r2SCAN gives tetragonal As2 Cu1 La2 Mn1 O2 (P-4m2, no. 115) a mean Bader basin volume (La) of 19.8 Å³, a mean Bader basin volume (Mn) of 13.2 Å³, a mean Bader basin volume (Cu) of 14.6 Å³, a mean Bader basin volume (As) of 27.5 Å³ and a mean Bader basin volume (O) of 13.4 Å³.
r2SCAN predicts that Ca2MnCu3As4 (P-4m2) has a mean Bader basin volume (Ca) of 13.9 Å³, a mean Bader basin volume (Mn) of 13.9 Å³, a mean Bader basin volume (Cu) of 14.6 Å³ and a mean Bader basin volume (As) of 24.0 Å³.